Calculations on a Mn<sub>Zr</sub><sup>0</sup> center in Zr-Nb-Mn compound ZrNbMn<sub>4</sub> in No. 216 (24-atom cell, from the pure elements) with r2SCAN yield a defect formation energy of 1.11 eV. With HSE06, we obtain for a v<sub>Fe</sub><sup>0</sup> center in Sr<sub>3</sub>Fe<sub>2</sub>GaO<sub>9</sub> (strontium iron gallium oxide) in No. 164 (45-atom cell, from the pure elements) (remark: doubtful: it includes the strain energy of another functional's geometry) a defect formation energy of 9.62 eV. Calculations on a neutral Hf vacancy (site 4 of 4) in Hf4Zr2C3N3 in Pmm2 (24-atom cell, from the pure elements) with mBEEF (remark: doubtful: it includes the strain energy of another functional's geometry) yield a defect formation energy of 4.52 eV. With r2SCAN, we obtain for a v<sub>Be</sub><sup>0</sup> center (site 1 of 2) in Be-Ru compound Be<sub>2</sub>Ru in No. 194 (36-atom cell, Be-rich) a defect formation energy of 2.00 eV. With r2SCAN+rVV10, we obtain for a v<sub>S</sub><sup>0</sup> center in CoSO<sub>4</sub> in No. 62 (48-atom cell, from the pure elements) (remark: not the ground state; doubtful: it includes the strain energy of another functional's geometry) a defect formation energy of 8.65 eV. With PBEsol, we obtain for a v<sub>P</sub><sup>0</sup> center in a sheet of AuPS<sub>2</sub> (32-atom cell, from the pure elements) a defect formation energy of 0.68 eV. Calculations on a v<sub>Mn</sub><sup>0</sup> center (11-fold site) in Mn<sub>7</sub>P<sub>4</sub> (manganese phosphide) in No. 187 (33-atom cell, P-rich) with r2SCAN (remark: doubtful) yield a defect formation energy of 0.82 eV. Calculations on a Va<sub>V</sub><sup>0</sup> center in Ag<sub>3</sub>VSe<sub>4</sub> (silver vanadium selenide) in No. 215 (32-atom cell, from the pure elements) with PBEsol yield a defect formation energy of 5.41 eV. Calculations on a v<sub>Pt</sub><sup>0</sup> center in PtAl<sub>4</sub>Si (platinum aluminum silicide) in No. 123 (24-atom cell, from the pure elements) with SCAN+rVV10 (remark: doubtful: it includes the strain energy of another functional's geometry) yield a defect formation energy of 5.65 eV. Calculations on a v<sub>Se</sub><sup>0</sup> center (site 2 of 5) in Pt<sub>2</sub>TiSSe<sub>5</sub> in No. 156 (36-atom cell, from the pure elements) with rVV10 yield a defect formation energy of 1.68 eV. With PBEsol, we obtain for a v<sub>S</sub><sup>0</sup> center in CdMgSTe in No. 25 (32-atom cell, from the pure elements) a defect formation energy of 3.26 eV. With r2SCAN+D4, we obtain for a S<sub>Sb</sub><sup>0</sup> center in Bi<sub>2</sub>Sb<sub>2</sub>S<sub>3</sub> in No. 166 (28-atom cell, from the pure elements) a defect formation energy of 0.12 eV. Calculations on an O<sub>i</sub><sup>0</sup> center in GaAl<sub>7</sub>Sb<sub>8</sub> (gallium aluminum antimonide) in No. 8 (32-atom cell, from the pure elements) with OFR2 (remark: doubtful: it includes the strain energy of another functional's geometry) yield a defect formation energy of -1.39 eV. Calculations on a neutral Zn-on-Mg antisite (next to 8 Mg and 4 Zn) in Mg5ZnIn2 in C2/m (32-atom cell, from the pure elements) with r2SCAN yield a defect formation energy of -0.09 eV. Calculations on a He<sub>i</sub><sup>0</sup> center in ZnInF<sub>5</sub> (zinc indium fluoride) in No. 15 (28-atom cell, from the pure elements) with r2SCAN+D3(BJ)-ATM (remark: doubtful: it includes the strain energy of another functional's geometry) yield a defect formation energy of 0.31 eV. With PET-OMAD-S (machine-learned potential), we obtain for a Ga<sub>i</sub><sup>0</sup> center in Ba<sub>2</sub>Pd<sub>6</sub>GaAs (barium palladium gallium arsenide) in No. 166 (30-atom cell, from the pure elements) a defect formation energy of -0.10 eV. Calculations on a v<sub>Hf</sub><sup>0</sup> center in HfRuSb (hafnium ruthenium antimonide) in No. 216 (24-atom cell, from the pure elements) with SOGGA yield a defect formation energy of 3.01 eV. With PBEsol, we obtain for a neutral H interstitial in Ba6S5Te in C2/m (36-atom cell, from the pure elements) a defect formation energy of 1.41 eV. With PBEsol, we obtain for a v<sub>O</sub><sup>0</sup> center in Ba<sub>2</sub>WInO<sub>6</sub> (barium tungsten indium oxide) in No. 225 (30-atom cell, from the pure elements) a defect formation energy of 4.27 eV. With BLYP, we obtain for a B<sub>i</sub><sup>0</sup> center in Mg-Pt-Ni compound Mg<sub>5</sub>Pt<sub>6</sub>Ni in No. 71 (36-atom cell, from the pure elements) (remark: doubtful: it includes the strain energy of another functional's geometry) a defect formation energy of 0.32 eV. With PBEsol, we obtain for a Li<sub>i</sub><sup>0</sup> center in Li<sub>2</sub>ReO<sub>3</sub> (lithium rhenium oxide) in No. 167 (48-atom cell, from the pure elements) (remark: doubtful) a defect formation energy of 0.69 eV. With PBEsol, we obtain for a v<sub>Mg</sub><sup>0</sup> center in Sr-Mg-Al compound Sr<sub>3</sub>MgAl<sub>8</sub> in No. 160 (48-atom cell, from the pure elements) (remark: doubtful) a defect formation energy of 0.81 eV. With LDA, we obtain for a neutral Cd vacancy in CdZn3S3Se in P3m1 (32-atom cell, from the pure elements) (remark: doubtful: it includes the strain energy of another functional's geometry) a defect formation energy of 3.84 eV. With LDA, we obtain for a neutral La vacancy (next to 1 La, 12 Ni and 3 Y) in La3YNi8 in Cm (36-atom cell, from the pure elements) (remark: doubtful: it includes the strain energy of another functional's geometry) a defect formation energy of 0.19 eV.